Computed values

With DFT (r2SCAN), we obtain for CuCoS2 (P21/m) a volume of 16.0 Å3/atom.